{"formula": "GaSb", "sg": "F-43m", "case": "titanium on a gallium site at an antiphase domain boundary lying on (110), defect charge +1, its bulk site taken as zero", "xc": "r2SCAN (VASP)", "remark": "not checked against measurements", "E_seg (1.0 Å from the fault midplane, coordinated by 1 Ga + 3 Sb) [eV]": 0.406, "E_seg (3.3 Å from the fault midplane, coordinated by 4 Sb) [eV]": -0.018, "E_seg (5.4 Å from the fault midplane, coordinated by 4 Sb) [eV]": -0.020}
{"formula": "GaP", "sg": "F-43m", "case": "substitutional Zr on the Ga site at the (111) intrinsic stacking fault, q = +1, with respect to the same defect in the bulk on the polar fault's low-energy side", "xc": "PBEsol on rescaled r2SCAN geometries (VASP)", "remark": "not checked against measurements; uncertain by about 0.005 eV from the potential step across the fault", "segregation energy in a hexagonally stacked layer 0.4 Å from the fault centre towards the cation face [eV]": -0.148, "relative energy of the site in a hexagonally stacked layer 2.8 Å from the fault centre towards the anion-terminated face [eV]": -0.084}
{"formula": "Au", "sg": "Fm-3m", "case": "interstitial carbon at an intrinsic stacking fault on the (111) plane, vs. its ground-state site in the bulk crystal", "xc": "PBEsol on rescaled r2SCAN geometries (VASP)", "remark": "not checked against measurements", "E_seg (0.0 Å from the fault midplane, coordinated by 6 Au) [eV]": -0.404}
{"formula": "Al", "sg": "Fm-3m", "case": "substitutional Ge on the Al site at the (111) intrinsic stacking fault, relative to the bulk site", "xc": "PBEsol on rescaled r2SCAN geometries (VASP)", "remark": "not checked against measurements", "relative energy of the site with local hexagonal stacking at a distance of 1.2 Å from the middle of the fault [eV]": -0.063, "relative energy of the site with local cubic stacking at a distance of 3.5 Å from the middle of the fault [eV]": -0.006}
{"formula": "GaAs", "sg": "F-43m", "case": "tellurium on an arsenic site at a coherent twin boundary (CTB) on (111), rotation twin, charge state +1, relative to the same bulk site on the lower-energy side of the polar boundary", "xc": "r2SCAN (VASP)", "remark": "not checked against measurements; uncertain by about 0.005 eV from the potential step across the fault", "segregation energy in a hexagonally stacked layer 1.2 Å from the fault centre towards the cation face [eV]": -0.036, "site energy at 2.1 Å from the fault center toward the anion face (cubic stacking) [eV]": -0.015, "E_site at d = 4.5 Å from the fault center (cation-face side, cubic layer) [eV]": -0.001, "site energy at 5.3 Å from the fault center toward the anion face (cubic stacking) [eV]": 0.000}
{"formula": "AlN", "sg": "F-43m", "case": "substitutional Zr on the Al site at the (111) intrinsic stacking fault, q = +1, with respect to the same defect in the bulk on the polar fault's low-energy side", "xc": "HSE06 on r2SCAN geometries (VASP)", "remark": "not checked against measurements; uncertain by about 0.02 eV from the potential step across the fault", "segregation energy in a hexagonally stacked layer 0.3 Å from the fault centre towards the cation face [eV]": 0.185, "relative energy of the site in a hexagonally stacked layer 2.2 Å from the fault centre towards the anion-terminated face [eV]": 0.484, "E_site at d = 2.8 Å from the fault center (cation-face side, cubic layer) [eV]": -0.065}
{"formula": "Ge", "sg": "Fd-3m", "case": "interstitial hydrogen at an intrinsic stacking fault on the (111) plane, net charge +1, measured from its minimum-energy position in the bulk", "xc": "r2SCAN (VASP)", "remark": "not checked against measurements", "E_seg (0.0 Å from the fault midplane, coordinated by 2 Ge) [eV]": -0.041, "E_seg (1.3 Å from the fault midplane, coordinated by 1 Ge) [eV]": 0.554, "E_seg (1.6 Å from the fault midplane, coordinated by 2 Ge) [eV]": -0.065, "E_seg (3.3 Å from the fault midplane, coordinated by 2 Ge) [eV]": -0.019, "E_seg (4.9 Å from the fault midplane, coordinated by 2 Ge) [eV]": 0.009, "E_seg (11.0 Å from the fault midplane, coordinated by 1 Ge) [eV]": 0.817}
{"formula": "BAs", "sg": "F-43m", "case": "beryllium on a boron site at a coherent twin boundary (CTB) on (111), rotation twin, charge state -1, relative to the same bulk site on the lower-energy side of the polar boundary", "xc": "r2SCAN (VASP)", "remark": "not checked against measurements; uncertain by about 0.005 eV from the potential step across the fault", "relative energy of the site in a hexagonally stacked layer 1.1 Å from the fault centre towards the anion-terminated face [eV]": -0.013, "E_site at d = 1.7 Å from the fault center (cation-face side, cubic layer) [eV]": -0.027, "site energy at 3.8 Å from the fault center toward the anion face (cubic stacking) [eV]": 0.031, "E_site at d = 4.5 Å from the fault center (cation-face side, cubic layer) [eV]": 0.005, "site energy at 6.6 Å from the fault center toward the anion face (cubic stacking) [eV]": 0.027}
{"formula": "InSb", "sg": "F-43m", "case": "substitutional As on the Sb site at the (111) intrinsic stacking fault, defect charge 0, its bulk site taken as zero", "xc": "PBEsol on rescaled r2SCAN geometries (VASP)", "remark": "not checked against measurements", "relative energy of the site in a hexagonally stacked layer 0.5 Å from the fault centre towards the anion-terminated face [eV]": 0.011, "segregation energy in a hexagonally stacked layer 3.3 Å from the fault centre towards the cation face [eV]": 0.009, "site energy at 4.3 Å from the fault center toward the anion face (cubic stacking) [eV]": 0.008}
{"formula": "Ru", "sg": "P6_3/mmc", "case": "silver as a solute on the (0001) face, unreconstructed vicinal (01-19) surface, close-packed A-type step (square microfacet), alternating A and B steps, average terrace width 10.5 Å, one Ag per 8.1 Å of step length, relative to Ag substituting for a surface-layer Ru atom at the terrace center", "xc": "RPBE on rescaled PBEsol geometries", "remark": "not checked against measurements; a single point with large forces left, so relaxing it would change the energy", "site energy of the solute embedded in the step edge in place of one ruthenium atom [eV]": -0.47, "relative energy of the solute on a first-layer Ru lattice site at the base of the step [eV]": 0.52, "site energy as a step-attached adatom (extra Ru atom referenced to the bulk) [eV]": -0.58, "relative energy of the adatom-on-terrace configuration (additional Ru atom taken at the bulk energy per atom) [eV]": -0.11}
{"formula": "SiC", "sg": "P6_3mc", "case": "substitutional C on the Si site at the (5,3) triple Shockley stacking fault on the (0001) plane, polytype 4H, Zhdanov sequence running towards the Si face, q = 0, referenced to its cubic (k) site in the bulk", "xc": "HSE06 on r2SCAN geometries (VASP)", "remark": "not checked against measurements", "site energy at 0.9 Å from the fault center toward the anion face (cubic stacking) [eV]": 0.019, "segregation energy in a hexagonally stacked layer 1.6 Å from the fault centre towards the cation face [eV]": 0.037, "E_site at d = 4.1 Å from the fault center (cation-face side, cubic layer) [eV]": -0.010}
{"formula": "InP", "sg": "F-43m", "case": "substitutional Si on the In site at the (111) intrinsic stacking fault, q = +1, with respect to the same defect in the bulk on the polar fault's low-energy side", "xc": "HSE06 on r2SCAN geometries (VASP)", "remark": "not checked against measurements; uncertain by about 0.005 eV from the potential step across the fault", "segregation energy in a hexagonally stacked layer 0.4 Å from the fault centre towards the cation face [eV]": 0.029, "relative energy of the site in a hexagonally stacked layer 3.0 Å from the fault centre towards the anion-terminated face [eV]": 0.060, "E_site at d = 3.9 Å from the fault center (cation-face side, cubic layer) [eV]": -0.009}
{"formula": "ScAl3", "sg": "Pm-3m", "case": "tantalum on a scandium site at a coherent twin boundary (CTB) on (111), reflection twin boundary, value at this site minus that at its bulk site", "xc": "PBEsol on rescaled r2SCAN geometries (VASP)", "remark": "not checked against measurements; the reference site may not be converged", "E_seg (0.0 Å from the fault midplane, coordinated by 12 Al) [eV]": 0.085, "E_seg (2.3 Å from the fault midplane, coordinated by 12 Al) [eV]": 0.004}
{"formula": "Ni", "sg": "Fm-3m", "case": "solute Au on the (111) surface, unreconstructed, with the A step (close-packed, with a square microfacet), on the vicinal (557) surface with terraces 12.0 Å wide, one Au per 7.3 Å of step, relative to Au in place of a top-layer Ni atom in the terrace's middle", "xc": "r2SCAN+rVV10 on rescaled PBEsol geometries", "remark": "not checked against measurements", "site energy of the solute embedded in the step edge in place of one nickel atom [eV]": -0.28, "relative energy of the solute on a first-layer Ni lattice site at the base of the step [eV]": 0.19, "site energy as a step-attached adatom (extra Ni atom referenced to the bulk) [eV]": -0.12, "relative energy of the adatom-on-terrace configuration (additional Ni atom taken at the bulk energy per atom) [eV]": 0.57}
{"formula": "Si", "sg": "Fd-3m", "case": "interstitial silver at an intrinsic stacking fault on the (111) plane, net charge +1, measured from its minimum-energy position in the bulk", "xc": "HSE06 on r2SCAN geometries (VASP)", "remark": "not checked against measurements", "E_seg (1.6 Å from the fault midplane, coordinated by 6 Si) [eV]": -0.266}
{"formula": "InAs", "sg": "F-43m", "case": "interstitial helium at an intrinsic stacking fault on the (111) plane, net charge 0, measured from its minimum-energy position in the bulk", "xc": "PBEsol on rescaled r2SCAN geometries (VASP)", "remark": "not checked against measurements", "E_site (1.9 Å from the fault midplane toward the anion face, neighbors: 3 In + 3 As) [eV]": -0.143}
{"formula": "C", "sg": "Fd-3m", "case": "substitutional Bi on the C site at the (111) intrinsic stacking fault, defect charge +1, its bulk site taken as zero", "xc": "PBEsol on rescaled r2SCAN geometries (VASP)", "remark": "not checked against measurements", "relative energy of the site with local hexagonal stacking at a distance of 0.3 Å from the middle of the fault [eV]": -0.868, "relative energy of the site with local hexagonal stacking at a distance of 1.8 Å from the middle of the fault [eV]": -0.456}
{"formula": "Cu", "sg": "Fm-3m", "case": "tungsten as a solute on the (111) face, unreconstructed Cu(557), A steps ({100} microfacets), 12.4 Å wide terraces, 1 W atom per 7.6 Å of step edge, with respect to W replacing a first-layer Cu atom in the middle of the terrace", "xc": "PBEsol", "remark": "not checked against measurements", "site energy of the solute embedded in the step edge in place of one copper atom [eV]": 0.76, "relative energy of the solute on a first-layer Cu lattice site at the base of the step [eV]": -0.27, "site energy as a step-attached adatom (extra Cu atom referenced to the bulk) [eV]": 1.59, "relative energy of the adatom-on-terrace configuration (additional Cu atom taken at the bulk energy per atom) [eV]": 2.91}
{"formula": "Ag", "sg": "Fm-3m", "case": "substitutional Au on the Ag site at the (111) intrinsic stacking fault, relative to the bulk site", "xc": "r2SCAN (VASP)", "remark": "not checked against measurements", "relative energy of the site with local hexagonal stacking at a distance of 1.2 Å from the middle of the fault [eV]": 0.004, "relative energy of the site with local cubic stacking at a distance of 3.6 Å from the middle of the fault [eV]": 0.001, "relative energy of the site with local cubic stacking at a distance of 5.9 Å from the middle of the fault [eV]": 0.000, "relative energy of the site with local cubic stacking at a distance of 10.7 Å from the middle of the fault [eV]": 0.000}